{"compound": "orthorhombic HfTi₂S", "space_group": "Cmcm", "method": "r²SCAN", "CIE 1976 lightness": 77, "CIE 1976 a* coordinate": 0.00, "yellowness (b*)": 3, "C* value in CIELAB color space": 3}
{"compound": "TlMo6Se8", "space_group": "R-3", "method": "r²SCAN", "CIE 1976 lightness": 70, "CIE 1976 a* coordinate": -3, "yellowness (b*)": 2, "C* value in CIELAB color space": 3}
{"compound": "orthorhombic Sc₂HfP", "space_group": "Cmcm", "method": "r²SCAN", "CIE 1976 lightness": 76, "CIE 1976 a* coordinate": -3, "yellowness (b*)": 9, "C* value in CIELAB color space": 9}
{"compound": "hexagonal Hf₄C₂AsP", "space_group": "P-6m2", "method": "r²SCAN", "CIE 1976 lightness": 70, "CIE 1976 a* coordinate": 3, "yellowness (b*)": 1, "C* value in CIELAB color space": 3}
{"compound": "tetragonal HfTiZn", "space_group": "P4/mmm", "method": "r²SCAN", "CIE 1976 lightness": 81, "CIE 1976 a* coordinate": -2, "yellowness (b*)": 2, "C* value in CIELAB color space": 3}
{"compound": "hexagonal Mg₃Au", "space_group": "P6₃/mmc", "method": "r²SCAN", "CIE 1976 lightness": 85, "CIE 1976 a* coordinate": 1, "yellowness (b*)": -3, "C* value in CIELAB color space": 3}
{"compound": "tetragonal MgMn₂AlGe₂", "space_group": "P4mm", "method": "r²SCAN", "CIE 1976 lightness": 78, "CIE 1976 a* coordinate": -2, "yellowness (b*)": 4, "C* value in CIELAB color space": 4}
{"compound": "rhombohedral Y₃Ni₇B₂", "space_group": "R-3m", "method": "r²SCAN", "CIE 1976 lightness": 78, "CIE 1976 a* coordinate": 1, "yellowness (b*)": 2, "C* value in CIELAB color space": 2}
{"compound": "cubic Mg₂IrCu", "space_group": "Fm-3m", "method": "r²SCAN", "CIE 1976 lightness": 85, "CIE 1976 a* coordinate": 0.00, "yellowness (b*)": 9, "C* value in CIELAB color space": 9}
{"compound": "Y2HfTaN4", "space_group": "P2/m", "method": "r²SCAN", "CIE 1976 lightness": 88, "CIE 1976 a* coordinate": -7, "yellowness (b*)": 38, "C* value in CIELAB color space": 38}
{"compound": "MgRh4Sn2", "space_group": "R-3m", "method": "r²SCAN", "CIE 1976 lightness": 76, "CIE 1976 a* coordinate": 5, "yellowness (b*)": 4, "C* value in CIELAB color space": 7}
{"compound": "orthorhombic La₂PdCu₃", "space_group": "Fmmm", "method": "r²SCAN", "CIE 1976 lightness": 73, "CIE 1976 a* coordinate": 5, "yellowness (b*)": -5, "C* value in CIELAB color space": 7}